DFT results

amorphous Ga2O3, O atom (bonded to 3 Ga at 1.86 to 1.92 Å) (the lower in coupling of 2 such), defect-free, quenched sample 7; LAK on r²SCAN geometries (remark: such values missed their lab check; a learned potential made the glass); quadrupole coupling C_Q of ¹⁷O 6.20 MHz
the gas-phase protolysis TaH3Cp2 + CH3OH → TaH3(CH3O)Cp + CpH; ωB97X-D3(BJ); Ta-C distance (reacting bond in the first reactant) 2.38 Å; Ta-C Mayer bond order (reacting bond in the first reactant) 2.00; Hirshfeld charge on the Ta in the first reactant 0.25 e; H-O distance (reacting bond in the second reactant) 0.96 Å; H-O Mayer bond order (reacting bond in the second reactant) 0.98
a 6-atom Mo cluster on bare monoclinic ZrO2(-111), lowest form found, unreacted with the surface; DFT-PBEsol (remark: the same calculation in r2SCAN+rVV10 missed its lab check); energy per atom relative to the bulk metal 2.24 eV; binding energy per atom against free atoms (positive if bound) 4.88 eV; energy to split into adsorbed clusters of 4 and 2 atoms 3.27 eV; energy to split into adsorbed clusters of 3 and 3 atoms 3.82 eV
amorphous InGaO_x (In/Ga = 1/5), Ga atom (bonded to 4 O; 3.78 Å from the defect) at interstitial H (charge -1; as a hydroxyl; nearest metals Ga at 2.4 Å, Ga at 2.5 Å, Ga at 2.5 Å, Ga at 2.7 Å and Ga at 2.8 Å); LAK on r²SCAN geometries (remark: such values missed their lab check; a learned potential made the glass; metals trap two of the electrons, and in HSE06 such forms are almost never as stable as charge +1); quadrupole coupling C_Q of ⁷¹Ga 25.7 MHz
one Se atom on free-standing monolayer h-BN with a single B vacancy whose 3 rim atoms are replaced by O, at the transition state for passing through; r²SCAN+rVV10 (remark: bonds of the sheet break open); harmonic wavenumber of the guest with the sheet held still (highest mode) 313 cm-1; harmonic wavenumber of the guest with the sheet held still (2nd highest mode) 278 cm-1; harmonic wavenumber of the guest with the sheet held still (3rd highest mode) 101 cm-1
iodine-passivated Si(100)-2×1 surface with one iodine atom on each dimer atom, etch step (*Si)2(*SiI)SiI + H2O(g) → (*Si)2(*SiI)Si(OH) + HI(g) (H2O replacing I), supercell cross-section 1.18 nm²; r²SCAN+rVV10 (remark: includes the strain of a crowded layer); Si-O distance at the transition state (a bond that the reaction forms) 1.83 Å; I-H distance at the transition state (a bond that the reaction forms) 2.19 Å; O-H distance at the transition state (a bond that the reaction breaks) 1.03 Å; Si-I distance at the transition state (a bond that the reaction breaks) 3.14 Å
abstraction (PhEt)Ru(C4H6) + NH2 → Ru(cyclo[C(CH2CH2)CHCHCHCHCH])(CH2CHCHCH2) + NH3 in the gas phase, PhEt: ethylbenzene; ωB97M-V//ωB97X-D3(BJ) (remark: this method missed its lab check on transition metals' reaction enthalpies); reaction enthalpy at 298 K -25.0 kJ/mol; Gibbs energy of reaction at 100 °C and 1 bar -26.3 kJ/mol; Gibbs energy of reaction at 200 °C and 1 bar -27.0 kJ/mol; Gibbs energy of reaction at 300 °C and 1 bar -27.9 kJ/mol; Gibbs energy of reaction at 400 °C and 1 bar -28.8 kJ/mol
third transition state in the aqueous cleavage of the B-O bond of B(OH)2-OSi(OH)3 (a cluster model of borosilicate glass) by HF2⁻, 6 further explicit waters, etchant at 1 mol/L, associative path; at this point: B-O breaks; B3LYP-D4/C-PCM; B-O distance (bond to the leaving group) 1.914 Å; magnitude of the imaginary frequency 202 cm-1
β-Si3N4(10-10) with 4.5 NH2 and 4.5 NH per nm², band of the rock of NH2 bonded to Si (the higher in wavenumber of 2 such; 2 modes per cell) at the reacting site after the step N-H* + HfCl4 → N-HfCl3* + HCl, 1.3 nm² cell; r²SCAN+rVV10 (remark: not checked against measurements; the product may have lower forms); infrared intensity (per cell, field normal to the surface) 2.1 km/mol
2×2 Al-adatom reconstruction of clean AlN(0001), reaction Si2H6(g) → SiH3* + SiH3* (dissociative adsorption; SiH3 goes to the Al adatom and SiH3 to the Al rest atom) at an adatom and the nearest rest atom (bare Al and bare Al), slab area 1.00 nm² per cell; HSE06-D3(BJ)//r²SCAN+rVV10 (remark: not checked against measurements; one fragment hasn't reached its own site; other bonds change too; the product isn't quite the equation's); reaction energy (from the separated reactants to the product) -2.07 eV
bare monoclinic-phase HfO2 (-111) substrate, F atom (in F4W; bonded to W; F-W 1.85 Å) of the adsorbed product of the step WF5* → WF4* + F* (earlier: WF6 dissociates at its bond to F), adsorbate coverage of 0.76 per nm²; r²SCAN ΔSCF on r²SCAN+rVV10 geometries (remark: its lab check passed, but had no case like this; the product may have lower forms; less sure, as electrons probably drifted into a level that the hole pulls down); core-level F 1s binding energy (from the vacuum level of the adsorbate-free surface, calibrated to one measured line) 690.65 eV
the reaction N2H4* → 2 NH2* on Ir(211) precovered with 12.8 F per nm², 1.09 nm² cell; r²SCAN+rVV10//rev-vdW-DF2 (remark: the same calculation in rev-vdW-DF2 missed its lab check on clean surfaces' barriers; the layer rearranges into a higher form than its reference, and a lower one may exist; any barrier to entering the layer is left out); energy of the transition state relative to the gas-phase reactant -2.19 eV
surface reaction Ta(CH3)2(NH)Cl2(a) → Ta(CH3)2NCl2(a) + H(a) on the N termination of ε-TaN(10-11); RPBE//rev-vdW-DF2 (remark: this method puts whole depositions too far uphill); reaction energy (each species adsorbed separately) -0.92 eV
4H-silicon carbide (P63mc), V(Si)–Al(Si) center, hk configuration on Si sites, total magnetic moment 2 μ_B for q = -1 and 3 μ_B for q = -2; DFT-r2SCAN (remark: the same atoms are lower as another defect; the spin is unsure; may be a broken-symmetry spin state; the pair isn't bound at some charges; such barriers missed their lab check, and real ones can be far lower); classical capture barrier from the configuration-coordinate curves (electron capture at charge -1) 1.37 eV; Marcus capture barrier (electron capture at charge -1) 1.39 eV; classical capture barrier from the configuration-coordinate curves (hole capture at charge -2) 1.55 eV; Marcus capture barrier (hole capture at charge -2) 1.37 eV
Ga vacancy point defect near the junction of GaN(0001) and Al0.5Ga0.5N lattice-coherent with it in the plane, 3.6 Å into the GaN from interface 1 (Ga-face (0001) GaN against Al0.5Ga0.5N), site bonded to 4 N; DFT-HSE06 (remark: one site in one model; the defect moves or rebonds away from this site; this method missed its lab check); isotropic N-14 hyperfine coupling of the atom with the most spin (charge state +4) 62.3 MHz
corundum (alumina), Hg(Al), charge +2, spin 1/2, about C1 symmetry, nucleus: O with 3 Al at 1.93 to 2.11 Å and 1 Hg at 2.05 Å, 2.68 Å from the atom with the most spin; DFT-HSE06; isotropic ¹⁷O hyperfine coupling a -8.60 MHz; axial ¹⁷O hyperfine coupling b (A∥ = a + 2b) -11.0 MHz; quadrupole coupling eQVzz/h of ¹⁷O -9.58 MHz; field-gradient asymmetry η 0.37; net spin on the atom (in its Voronoi cell) 0.059 electrons; net s spin on the atom (in its PAW sphere) 0.002 electrons
amorphous SiO2 surface carrying 4.1 × 10¹⁴ OH/cm², band of the Si-O stretch of OH bonded to Si (mixed with the Si-O stretch of O bonded to Hf and Si; 2 modes per cell) at the reacting site after the step O-H* + O-Hf(C5H5)(NMe2)2* → (O)2Hf(C5H5)(NMe2)* + HNMe2 (earlier: HfCp(NMe2)3 binds at O-H and loses NMe2 as HNMe2), supercell cross-section 1.5 nm²; r²SCAN+rVV10 (remark: such values missed their lab check in r2SCAN+rVV10; one small patch, and a learned potential made the glass; the product may have lower forms); harmonic wavenumber of the band's lowest mode 965 cm-1; harmonic wavenumber of the band's highest mode 987 cm-1
H3O⁺-mediated Ge–Si bond hydrolysis in GeH(OH)2–SiH3 (SiGe cluster model) in aqueous solution, reactants plus 3 explicit H2O, etchant conc. 1 M, dissociative mechanism; PBE0-D3(BJ)/SMD//B3LYP-D4 (remark: this method missed its lab check; no saddle was found, so a constrained structure stands in for it; probably too high, as the hydronium must stay beside the bond); Gibbs energy of the second transition state relative to the separated reactants (Ge-O forms, 25 °C) 146.9 kJ/mol
4H-SiC substrate with its polar faces covered by nitrided SiO2, N atom (bonded to 1 H at 1.03 Å and 3 Si at 1.87 to 1.96 Å; bonded to the added H; 0.9 Å into the 4H-SiC from the interface at the C face (000-1) of 4H-SiC) at interstitial H (charge +1; 0.1 Å into the amorphous SiO2 from the interface at the C face (000-1) of 4H-SiC) in a stack; HSE06 ΔSCF (remark: atoms' shifts narrowly missed their lab check; one small model of the interface); core-level N 1s binding-energy shift (relative to the same atom without the defect) 2.66 eV
hydroxylated anatase TiO2(001), with 4.7 terminal OH per nm², C atom (bonded to H and 2 N) of intact adsorbed imidazole, coverage 0.78 per nm²; r²SCAN ΔSCF on r²SCAN+rVV10 geometries (remark: the real surface's full reconstruction is left out); core-level C 1s binding energy (from the vacuum level of the adsorbate-free surface, calibrated to one measured line) 292.21 eV
rutile germanium dioxide (P42/mnm), N(O)–F(O) center, charge +1, spin 1/2, about C2v symmetry, nucleus: Ge with 5 O at 1.86 to 1.88 Å and 1 N at 1.97 Å, 1.97 Å from the atom with the most spin; DD-PBE0 on HSE06 geometries (remark: the isotropic part lacks core polarization); isotropic ⁷³Ge hyperfine coupling a 12.4 MHz; axial ⁷³Ge hyperfine coupling b (A∥ = a + 2b) 0.41 MHz
Sn diffusion along the coincidence interface of Cu(111) with β-Si3N4(0001), matched at 9:1 surface cells, rotated by 0°, Si3N4 strained by -0.3% and -0.3%; DFT-PBEsol (remark: the same calculation in r2SCAN missed its lab check; an idealized interface); segregation energy from its most stable site in bulk Cu (negative if bound) -0.45 eV
cubic Al3Sc (scandium trialuminide) (Pm-3m), unsupported nanowire of diameter 2.03 nm with its axis along [110], made, 110 atoms per unit cell, composition Al82Sc28, T = 300 K, transport along the wire axis; RPBE on rescaled r²SCAN geometries (remark: not checked against measurements; a slightly lower magnetic state may exist); ballistic conductance (Fermi level shifted by -0.2 eV) 15.2 G₀; ballistic conductance (Fermi level shifted by -0.1 eV) 15.5 G₀; ballistic conductance (Fermi level shifted by +0.1 eV) 12.5 G₀; ballistic conductance (Fermi level shifted by +0.2 eV) 10.6 G₀
chlorine-modified amorphous InGaZnO4 (bare starting surface, 7.7 substitutions/nm², each replacing one O with 2 Cl), 1.16 nm^2 surface supercell; rev-vdW-DF2//r²SCAN+rVV10 (remark: a rebuilt layer, which a real surface needn't reach; one patch of a glass that a learned potential made); shift of the vacuum level from the unmodified surface (against the potential deep in the slab) 1.70 eV